amorphous In-Ga mixed oxide with a molar In-to-Ga ratio of 2:1, O atom (bonded to 2 In and 1 Ga; 3.89 Å from the defect) at an O vacancy holding one H (charge -1; as H on metal; the missing O was bonded to 2 In and 2 Ga; nearest metals In at 1.9 Å, Ga at 2.1 Å, In at 2.2 Å, Ga at 2.3 Å and Ga at 3.4 Å)
functional: DFT (r2SCAN)
remark: such values missed their lab check; a learned potential made the glass; it may ionize in a larger cell; metals trap two of the electrons, and in HSE06 such forms are almost never as stable as charge +1; includes a lasting rearrangement of the glass
oxygen-17 quadrupolar coupling C_Q: -3.57 MHz
electric-field-gradient (EFG) asymmetry η: 0.89

clean Si0.5Ge0.5(100)-p(2×2) with buckled dimers, surface Ge atom (bonded to 2 Si and Ge, and to Si of the adsorbate; 0.5 Å below the adsorbate-free surface's top heavy atom) beside reacted Si2Cl6 (split into Cl5Si2 (on Ge) and Cl (on Si)), adsorbed at an areal density of 0.82/nm²
functional: r2SCAN+rVV10
remark: one random arrangement of the alloy; other products may be lower
shortest Ge–Si bond: 2.41 angstrom
longest Ge–Si bond length: 2.45 angstrom
bond length d(Ge-Ge): 2.46 angstrom
interatomic distance of the Ge-Si bond (substrate to adsorbate): 2.36 angstrom